First-principles data

vdW-DF-C09 run on Cs4LiAg3Ti2Te8 (C2) (remark: doubtful: it includes the strain energy of another functional's geometry) finished: energy of formation = -0.84 eV per atom
r2SCAN meta-GGA run on Ca₄S₃ (R3̄m, No. 166), (101̄1) surface plane, 10.2 Å thick layer finished: mean distance to the nearest neighbour = 2.699 Å, distance between the film's outermost nuclei = 9.765 Å, shortest distance between two atoms = 2.565 Å
mTASK run on AgAuO3 (Cc) finished: hole mass (harmonic mean over directions) = 2.939 m_e
r2SCAN meta-GGA run on Rb₂NiBr₅ (I4mm, No. 107) finished: calculated band gap = 0.57 eV
TASK run on Ag₂HgBr₄ (I4̄2m, No. 121), (101) surface plane, 16.1 Å thick layer finished: electron affinity = 4.53 eV
PBEsol+DMFT run on CaFeSn3 (I4mm) finished: largest lasting moment of a d shell in the paramagnet = 0.731 μB, largest instantaneous moment of a d shell = 1.836 μB, mass enhancement of the quasiparticles = 1.510
DFT (PBEsol) run on MgSc2Au4In, (11-20) film, about 12 Å thick ({110} on the underlying cubic axes), with Ga for the outermost In finished: work function = 4.03 eV
rVV10 run on HfZr₃Se₈ (R3̄m, No. 166), two-dimensional crystal, 2-layer slab finished: cleavage energy = 0.37 J/m²
r2SCAN+rVV10 run on LaNiO₂ (P4/mmm, No. 123), La-site K, 1 in every 8 substituted finished: density of states within about 0.4 eV of the Fermi level = 0.123 states/eV per atom, net spin moment of the cell = 5.948 μB, largest spin moment on one atom = 0.785 μB
DFT-LDA run on InGaAl₅P₇ (R3m, No. 160), neutral Al vacancy (site 4 of 5), cell size N_atoms = 42 (remark: doubtful) finished: net spin moment of the cell = 0.989 μB
DFT (PBEsol) run on Co₂Cu₅Al (Pmm2, No. 25) finished: energy of formation = 0.01 eV per atom
HSE06 hybrid DFT run on KRhTe2 (R-3m), Pb substituting for Rh, 1 in 7 finished: calculated widest gap near the Fermi level = 0.781 eV, calculated gap between filled and empty levels = 0.000 eV
r2SCAN-L run on ReAl₁₂ (Im3̄, No. 204), Al-site In, 4.17% In doping finished: density of states within about 0.4 eV of the Fermi level = 0.271 states/eV per atom
PBEsol+U run on K₂BaCr₂O₈ (R3̄m, No. 166), Cr-site vanadium, 1 in every 4 substituted finished: net spin moment of the cell = 1.002 μB, largest spin moment on one atom = 0.250 μB
DD-r2SCANH run on CdZn₇S₈ (Pm, No. 6), Zn-site Hg (site 4 of 7), 1 in every 14 substituted finished: calculated widest gap near the Fermi level = 3.354 eV, calculated gap between filled and empty levels = 3.354 eV
DFT (PBEsol) run on Ni (R3̄m, No. 166), (0001) surface plane, 12.0 Å thick layer finished: mean distance to the nearest neighbour = 2.433 Å, distance between the film's outermost nuclei = 9.962 Å, shortest distance between two atoms = 2.426 Å
HSE06 hybrid DFT run on Ca₅Au₂ (C2/c, No. 15), (001) surface plane, 11.4 Å thick layer finished: work function = 2.88 eV
optB88-vdW run on Hf3Ge2 (P4/mbm), (101) surface, 8.1 Å film (remark: doubtful: it includes the strain energy of another functional's geometry) finished: surface energy = 2.20 J/m²
r2SCAN+SOC run on Y₃CuAl₃ (P1̄, No. 2) finished: density of states within about 0.4 eV of the Fermi level = 0.738 states/eV per atom
r2SCAN+rVV10 run on Hf₂TiS₅Se (Cm, No. 8) finished: hole mass (harmonic mean over directions) = 0.399 m_e
HLE17 run on HfSnS₄ (C2/c, No. 15), two-dimensional crystal, 2-layer slab finished: ionization potential = 8.36 eV
DFT (PBEsol) run on YRhNiB₂C (I4̄m2, No. 119), (100) surface plane, 7.2 Å thick layer finished: surface energy = 2.44 J/m²
BLYP run on Li5IrO4 (C2/m), neutral Li vacancy (site 2 of 3), 30-atom cell finished: density of states within about 0.4 eV of the Fermi level = 0.296 states/eV per atom, spin polarisation near the Fermi level = -64.62 %, net spin moment of the cell = 7 μB, largest spin moment on one atom = 1.426 μB
r2SCAN meta-GGA run on HfGeO4 (I41/a), Ru substituting for Hf, 25% Ru finished: net spin moment of the cell = 2 μB
r2SCAN+rVV10 run on Y₂Sc₂BBr₅ (C2/m, No. 12), neutral Sc-on-Y antisite, 30-atom supercell, elemental reference states finished: defect formation energy = 0.22 eV
r2SCAN+D3(BJ) run on ZnInGeN3 (P21), neutral Zn vacancy, 36-atom cell finished: net spin moment of the cell = 2 μB, largest spin moment on one atom = 0.635 μB
r2SCAN meta-GGA run on V₅Cr₄Ni (P4/mmm, No. 123), (101) surface plane, 11.3 Å thick layer finished: calculated band gap = 0.00 eV
DFT-LDA run on WMo₂VTe₈ (P6̄m2, No. 187), neutral H interstitial defect, cell size N_atoms = 36 (remark: doubtful: the moment doesn't fit the electron count, so bands are partly filled on this k-mesh) finished: net spin moment of the cell = 1.636 μB, largest spin moment on one atom = 0.502 μB
DFT (PBEsol) run on MgZnO₂ (I4₁/amd, No. 141), (001) surface plane, 8.5 Å thick layer finished: ionization potential = 4.54 eV
vdW-DF2 run on Sr2Bi2O2Te3 (C2/m), (010) surface, 8.5 Å film finished: calculated band gap = 0.84 eV
r2SCAN meta-GGA run on LiAg3Br4 (I-42m), Cd substituting for Li, 1 in 4 finished: lattice constant a = 6.177 Å, lattice constant c = 12.39 Å, mean distance from the doped site to its 4 nearest neighbours = 2.767 Å, change in volume per atom = 2.438 %
DFT (PBEsol) run on Zr2Ge, (100) film, about 8 Å thick, with Sb for the outermost Ge finished: mean distance to the nearest neighbour = 2.810 Å, height between the outermost atoms = 6.901 Å, distance from a replaced site to the nearest atom of the rest of the film = 2.917 Å